First-principles data

Sr2ZrPbO6 (I4/m) was studied in DFT (PBEsol), where its electron effective mass equals 0.39 m_e. Within DFT (r2SCAN), orthorhombic AlBAs₂ (I2₁2₁2₁, #24) (-2% axial strain in the [001] direction) is found to have an electron effective mass of 0.35 m_e. Within DFT-LDA, tetragonal Pb₂HfTiO₆ (P4/mmm, #123) (remark: doubtful) is found to have an electron effective mass of 0.70 m_e. LaSnAlTiO6 (F-43m) was studied in DFT (PBE), where its electron effective mass equals 1.50 m_e. tetragonal lead zirconium oxide (PbZrO₃) (P4mm, #99) (biaxially strained by +2% in the (001) plane) was studied in DFT (PBEsol), where its electron effective mass equals 0.34 m_e. Within DFT (PBE), monoclinic Li₃PS₂Se₂ (P2₁, #4) is found to have an electron effective mass of 0.69 m_e. Sc4InGaN6 (C2/m) was studied in DFT (PBE), where its electron effective mass equals 0.50 m_e. monoclinic ordered Ga₀.₂₅Al₀.₇₅N (Cm, #8) was studied in DFT (PBEsol), where its electron effective mass equals 0.27 m_e. rhombohedral Ba₂LaTaO₆ (R3̄, #148) (-0.75% axial strain in the [0001] direction) was studied in DFT (PBE), where its electron effective mass equals 0.80 m_e. Within DFT (r2SCAN), BaSrHfZrO6 (Pmmm) is found to have an electron effective mass of 0.49 m_e. calcite-type gallium orthoborate was studied in DFT (PBE), where its electron effective mass equals 0.54 m_e. trigonal La₂YLuO₆ (P3m1, #156) (biaxially strained by -3% in the (0001) plane) was studied in DFT (PBEsol), where its electron effective mass equals 1.45 m_e. Within PBE+D3(BJ), hexagonal AlGa₃B₄N₄P₄ (P6̄m2, #187) (remark: doubtful: the gap is so narrow that the bands may be inverted) is found to have an electron effective mass of 0.11 m_e. orthorhombic In₂BP₂As (Imm2, #44) was studied in DFT (PBE), where its electron effective mass equals 0.29 m_e. Within optB88-vdW, triclinic K₂Li₈TaNbO₁₀ (P1, #1) (biaxially strained by -0.8% in the (010) plane) (remark: doubtful) is found to have an electron effective mass of 6.48 m_e. Within DFT (PBEsol), ScPb2NbO6 (Amm2) (remark: doubtful) is found to have an electron effective mass of 0.92 m_e.